{"compound": "Tb2Pt3Cr3Te6", "space_group": "P-3m1", "method": "r2SCAN", "remark": "4f moments left out; the magnetic order is undecided", "largest atomic moment [μB]": 3.68, "magnetisation [T]": 0.16, "size of the spin polarisation at Fermi level [%]": 8, "lead of parallel spins over the best other order [meV per magnetic atom]": -364}
{"compound": "Mn5AgGe4", "space_group": "Cm", "method": "r2SCAN", "remark": "the magnetic order is undecided", "largest atomic moment [μB]": 3.52, "magnetisation [T]": 0.00, "size of the spin polarisation at Fermi level [%]": 0.00, "lead of parallel spins over the best other order [meV per magnetic atom]": -19}
{"compound": "TaVMn2Sb2", "space_group": "P-4m2", "method": "r2SCAN", "largest atomic moment [μB]": 2.65, "magnetisation [T]": 0.21, "size of the spin polarisation at Fermi level [%]": 100}
{"compound": "FeCrMoO6", "space_group": "P21/c", "method": "r²SCAN+U", "largest atomic moment [μB]": 3.77, "magnetisation [T]": 0.00, "lead of parallel spins over the best other order [meV per magnetic atom]": -122}
{"compound": "Mg4Mn3Ga3", "space_group": "P63/mmc", "method": "r2SCAN", "largest atomic moment [μB]": 3.47, "magnetisation [T]": 0.00, "size of the spin polarisation at Fermi level [%]": 0.00, "lead of parallel spins over the best other order [meV per magnetic atom]": -19}
{"compound": "NbSiO4", "space_group": "I41/amd", "method": "r2SCAN", "largest atomic moment [μB]": 0.54, "magnetisation [T]": 0.00, "lead of parallel spins over the best other order [meV per magnetic atom]": -13}
{"compound": "Gd4O5", "space_group": "I4cm", "method": "r2SCAN", "remark": "the magnetic order is undecided", "largest atomic moment [μB]": 6.96, "magnetisation [T]": 1.62, "lead of parallel spins over the best other order [meV per magnetic atom]": -2}
{"compound": "MgZrFe4", "space_group": "F-43m", "method": "r2SCAN", "largest atomic moment [μB]": 2.50, "magnetisation [T]": 1.07, "size of the spin polarisation at Fermi level [%]": 70, "lead of parallel spins over the best other order [meV per magnetic atom]": 65.5}